Calculated properties

* CuZr₄Mg (No. 123): r2SCAN bulk modulus B0 82 GPa